Crystal, Space group, Case, Method, Remark, Result
GeSe, -, sheet, DFT (PBE), -, valence band maximum below the vacuum level 4.3 eV
tetragonal FeMn7C2, "P4/mmm, No. 123", -, MACE-MPA-0 (machine-learned potential), -, Hill-averaged shear modulus GH 92.47 GPa; E_Hill 227.2 GPa; elastic stiffness constant C11 236.7 GPa; elastic stiffness constant C12 106.4 GPa; elastic stiffness constant C13 51.90 GPa; elastic stiffness constant C33 368.1 GPa
Cd2MgZnS4, P2221, -, PBE+D3, -, electron effective mass m* 0.18 m_0
cubic Y2FeAlO6, "Fm-3m, No. 225", -, PBE+U, -, largest on-site spin moment 4.319 μ_B
hexagonal Na2SeO, "P-6m2, No. 187", -, DFT (PBE), -, hole conductivity effective mass (directional harmonic mean) 0.656 m_0
monoclinic WVO4, "P21/c, No. 14", no spin, vdW-DF-cx, -, atomic volume 10 Å³/atom
monoclinic SbB2N3, "Cm, No. 8", on the lattice of AlB2N3, DFT (PBE), doubtful: the result may have an error that comes from the set-up or the analysis, average Sb-site bond length (first coordination sphere) 2.142 Å
germanium phosphide, -, 2D sheet, DFT (LDA), -, valence band maximum below the vacuum level 5.8 eV
Ca2TiSnO6, P4/mmm, -, optB88-vdW, -, calculated band-gap energy 1.8 eV
rhombohedral Y3AlO6, "R3, No. 146", -, DFT (PBEsol), -, electron effective mass m* 0.54 m_0
hexagonal WMoN2Br2, "P-6m2, No. 187", -, DFT (PBE), -, calculated band-gap energy 0.0 eV
orthorhombic Pb2Zr2N3F3, "Pmmm, No. 47", at 5 GPa, PET-OMat-S (machine-learned potential), -, atomic volume 15 Å³/atom